DFT results

| formula | symmetry | functional | static dielectric constant |
|---|---|---|---|
| titanium tungsten oxide Ti₃W₂O₁₂ | Pbcn | HSE06 | 26.7 |